Simulation summary

1. non-crystalline In–Ga–Zn oxide with [In]:[Ga]:[Zn] = 3:1:2, In atom (bonded to 6 O; 3.94 Å from the defect) at interstitial H (charge -1; as a hydroxyl; nearest metals Ga at 2.5 Å, In at 2.8 Å, Zn at 2.8 Å, Zn at 3.2 Å and Ga at 3.3 Å): HSE06 on r2SCAN geometries (remark: such values missed their lab check, which had only other elements; a learned potential made the glass; it may ionize in a larger cell; metals trap two of the electrons, and in HSE06 such forms are almost never as stable as charge +1) quadrupole coupling C_Q of ¹¹⁵In 260 MHz
2. amorphous In-Ga oxide (In:Ga = 3:1), In atom (bonded to 6 O at 2.07 to 2.54 Å), defect-free, quenched sample 1: r2SCAN with semicore states (remark: such values missed their lab check, which had only other elements; a learned potential made the glass; the sign means little, as η is near 1) quadrupole coupling C_Q of ¹¹⁵In -216 MHz
3. a-InGaZnO4 obtained at a quenching rate of 270 K ps⁻¹, In atom (bonded to 5 O; to 4 O without the defect; 2.50 Å from the defect) at an O vacancy holding two H (charge +2; as one H on metal and a hydroxyl; the missing O was bonded to 2 In and 2 Ga; nearest metals Ga at 1.8 Å, In at 2.0 Å, Ga at 2.4 Å, In at 2.6 Å and In at 3.7 Å): LAK on r2SCAN geometries (remark: such values missed their lab check, which had only other elements; a learned potential made the glass) quadrupole coupling C_Q of ¹¹⁵In -290 MHz
4. amorphous In-Ga-Zn oxide (In:Ga:Zn = 3:1:1), In atom (bonded to 6 O; to 5 O without the defect; 2.94 Å from the defect) at interstitial H (charge +1; as a hydroxyl; nearest metals In at 2.5 Å, In at 2.8 Å, In at 2.9 Å, In at 3.1 Å and In at 3.1 Å): DFT-r2SCAN (remark: such values missed their lab check, which had only other elements; a learned potential made the glass) quadrupole coupling C_Q of ¹¹⁵In -352 MHz, field-gradient asymmetry η 0.88